crystal, symmetry, system, functional, remark, surface energy σ [J m-2]
ScZr2Co, Pnma, "(100) surface, 12.3 Å film", DFT-r2SCAN, -, 1.9
Ti₂TaFe, "P4/mmm, #123", "(110) face, 6.3 Å thin film", r2SCAN+rVV10, -, 2.6
Ti₃Nb₂, "I4/mmm, #139", "(001) face, 14.5 Å thin film", DFT-r2SCAN, -, 1.7
AlHfNbO₆, "P4₂nm, #102", "(100) face, 9.3 Å thin film", rMS-RPBEl, doubtful: it includes the strain energy of another functional's geometry, 0.9